Calculated properties

Crystal  System  Theory  Remark  E$_{des}$ of the etch product [eV]
surface-chlorinated monoclinic HfO$_2$($\bar{1}$11) (Cl coverage: 9.2 atoms/nm²)  reaction Hf(NH3)2* + 4 Cl* → Hf vacancy + HfCl4(NH3)2(g) at a top Hf atom (originally bonded to 4 O and 3 Cl), periodic surface cell, 1.31 nm² in area  rev-vdW-DF2//r2SCAN+rVV10  not checked against measurements; includes the strain of a crowded layer; may include a rearrangement of the surface  1.59
GaF$_3$(01$\bar{1}$2) at its fivefold site  reaction Ga(hfac)2* + F* → Ga vacancy + GaF(hfac)2(g) at a top Ga atom (originally bonded to 5 F), periodic surface cell, 2.01 nm² in area  RPBE//r2SCAN+rVV10  not checked against measurements; a state may be metastable  -1.02
fivefold-coordinated site on the α-AlF$_3$ (01$\bar{1}$2) surface  reaction Al(SCH3)* + 2 F* → Al vacancy + AlF2(SCH3)(g) at a top Al atom (originally bonded to 5 F), periodic surface cell, 1.92 nm² in area  rev-vdW-DF2//r2SCAN+rVV10  not checked against measurements  4.79
fluorinated α-Al2O3(0001), with 10.2 F per nm²  reaction Al* + 3 F* → Al vacancy + AlF3(g) at a top Al atom (originally bonded to 3 F and 3 O), in a rebuilt form of the surface, 1.37 nm² cell  HSE06-D3(BJ)//r2SCAN+rVV10  not checked against measurements; the starting site has a lower form; the surface has many rebuilt forms, and lower ones may exist  4.54
pristine wurtzite ZnO(10$\bar{1}$0)  reaction ZnCl2(CO)2* + 2 H* (on O) → Zn vacancy holding 2 H + ZnCl2(CO)2(g) at a top Zn atom (originally bonded to 3 O), periodic surface cell, 1.34 nm² in area  RPBE//r2SCAN+rVV10  not checked against measurements; a state may be metastable  1.46
MgCl2(10-14)  reaction Mg(CF3COO)2* → Mg vacancy + Mg(CF3COO)2(g) at a top Mg atom (originally bonded to 5 Cl), 1.56 nm² cell  r2SCAN+rVV10  not checked against measurements  3.27
β-ZrF4(-111)  reaction Zr(CO)* + 4 F* → Zr vacancy + ZrF4(CO)(g) at a top Zr atom (originally bonded to 6 F), 1.80 nm² cell  HSE06-D3(BJ)//r2SCAN+rVV10  not checked against measurements  2.32
NiCl$_2$(10$\bar{1}$4) surface  reaction Ni(CF3COO)2* → Ni vacancy + Ni(CF3COO)2(g) at a top Ni atom (originally bonded to 5 Cl), periodic surface cell, 1.44 nm² in area  ωB97M-V//r2SCAN+rVV10  not checked against measurements; another spin state is close in energy  3.37
HfF4(100)  reaction Hf(CH3)4* → Hf vacancy + Hf(CH3)4(g) at a top Hf atom (originally bonded to 6 F), 1.52 nm² cell  r2SCAN+rVV10  not checked against measurements  2.34
fluorinated β-Ga2O3(010), with 11.6 F per nm²  reaction Ga(hfac)2* + F* → Ga vacancy + GaF(hfac)2(g) at a top Ga atom (originally bonded to 3 F and 2 O), 1.37 nm² cell  HSE06-D3(BJ)//r2SCAN+rVV10  not checked against measurements; a state may be metastable; the surface is metastable, as it has a lower form  3.38
AlOF in amorphous form  reaction Al(hfac)3* → Al vacancy + Al(hfac)3(g) at a top Al atom (originally bonded to 4 F and 2 O), rebuilt surface geometry, in-plane cell area 1.39 nm²  RPBE//r2SCAN+rVV10  not checked against measurements; a state may be metastable; crowded by its periodic images; one site of one small amorphous model  -1.55
fluorinated anatase TiO$_2$(101) at an F density of 10.3 per nm²  reaction TiCl4* → Ti vacancy + TiCl4(g) at a top Ti atom (originally bonded to 4 O and 2 F), periodic surface cell, 1.16 nm² in area  r2SCAN+rVV10  not checked against measurements; a state may be metastable  2.04
CoCl$_2$(10$\bar{1}$4) surface  reaction Co(hfac)2* → Co vacancy + Co(hfac)2(g) at a top Co atom (originally bonded to 5 Cl), periodic surface cell, 1.49 nm² in area  RPBE//r2SCAN+rVV10  not checked against measurements; another spin state is close in energy; crowded by its periodic images  -1.57
HfF$_4$ in amorphous form  reaction HfCl3* + F* → Hf vacancy + HfFCl3(g) at a top Hf atom (originally bonded to 6 F), periodic surface cell, 1.39 nm² in area  RPBE//r2SCAN+rVV10  not checked against measurements; a state may be metastable; one site of one small amorphous model  0.10
LaF$_3$(0001) surface  reaction La(C2H5)* + 2 F* → La vacancy + LaF2(C2H5)(g) at a top La atom (originally bonded to 9 F), periodic surface cell, 1.33 nm² in area  r2SCAN+rVV10  not checked against measurements  6.08
InF3(01-12)  reaction In(HCOO)* + 2 F* → In vacancy + InF2(HCOO)(g) at a top In atom (originally bonded to 6 F), 1.17 nm² cell  r2SCAN+rVV10  not checked against measurements  5.08